DFT results

ordered IrSnSe0.5S0.5 (space group Pc), biaxial ε∥ = +2.4%, (010) plane by DFT-PBEsol (remark: doubtful) => direction-averaged hole mass mh (harmonic mean) 0.283 m_e
LiZnSeH (space group R-3m) by DFT-r2SCAN => direction-averaged hole mass mh (harmonic mean) 0.543 m_e
C3H5N9 (space group P-1), at 1.5 GPa by r2SCAN+D3(BJ) (remark: doubtful) => direction-averaged hole mass mh (harmonic mean) 4.746 m_e
Ba3CdO4 (barium cadmium oxide) (space group Cmmm) by DFT-HSE06 (remark: doubtful) => direction-averaged hole mass mh (harmonic mean) 0.805 m_e
MgBeCd2Te4 (magnesium beryllium cadmium telluride) (space group P3m1) by PBEsol+D3(BJ) => direction-averaged hole mass mh (harmonic mean) 0.287 m_e
In2AlAs3 (indium aluminum arsenide) (space group Imm2) by DFT-r2SCAN => direction-averaged hole mass mh (harmonic mean) 0.135 m_e
SbGaO3 (space group Pm-3m) by mBEEF (remark: doubtful) => direction-averaged hole mass mh (harmonic mean) 1.523 m_e
C5H8NO3PS (space group P21/c), at p = 1.5 GPa by r2SCAN+D4 (remark: doubtful) => direction-averaged hole mass mh (harmonic mean) 4.068 m_e